Simulation summary

r2SCAN+D3(BJ)-ATM predicts that the (001) surface of RbSbO2 (C2/c) (9.3 Å film) has an ionization potential of 4.52 eV.
r2SCAN+D3(BJ)-ATM+SOC predicts that a sheet of In2SeS (P63mc) (2 layers) has an ionization potential of 6.02 eV.
DFT (r2SCAN) predicts that Ba2O6SrW (010) (C2/m) (9.0 Å thick layer) has an ionization potential of 5.30 eV.
hybrid DFT (HSE06) gives the (11-20) surface of Zn4SSe2Te (R3m) (6.0 Å film) an ionization potential of 6.15 eV.
DFT (r2SCAN) gives N2WZn (11-20) (P63/mmc) (5.8 Å thick layer) an ionization potential of 3.93 eV.
HSE12s predicts that GeO4Ti (100) (C2/m) (9.3 Å thick layer) has an ionization potential of 7.51 eV.
DFT (r2SCAN) predicts that CdCu2GeSTe3 (010) (Cm) (8.4 Å thick layer) has an ionization potential of 5.16 eV.
MVS gives Ag2S4SnTi (010) (Pmn21) (13.1 Å thick layer) an ionization potential of 5.75 eV.